Simulation summary

formula; case; functional; remark; shortest As–H bond [Å]; longest As–H bond length [Å]; length of the As-Ta bond to the substrate [Å]; height above the topmost non-hydrogen atom of the adsorbate-free surface [Å]
clean, distorted cubic TaN(100) surface; "As atom (in AsH2; bonded to 2 H, and to 2 Ta of the surface) of reacted AsH3 (split into AsH2 (on Ta) and H (on Ta)), areal coverage of 0.65 per square nanometer"; r2SCAN+rVV10; "the thin slab distorts; the surface is metastable, as it has a lower form; other products may be lower"; 1.50; 1.51; 2.69; 1.7